With r2SCAN+rVV10, we obtain for the band of the C-C stretch of CH bonded to two C and Ru (mixed with the bend of CH bonded to two C and Ru; the higher in wavenumber of 2 such; 2 modes per cell) at the reacting site before the step O-Ru(C5H5)* + H2O → O-Ru(OH)* + CpH (earlier: RuCp2 binds at O-H and loses Cp as CpH) on low-cristobalite SiO$_{2}$(101) (single-silanol coverage: 4.9 nm⁻²) (1.6 nm² cell) (remark: such values missed their lab check in r2SCAN+rVV10) an intensity-weighted mean harmonic frequency of 1370 cm-1 and a harmonic wavenumber after deuteration (H → D) of 1343 cm-1.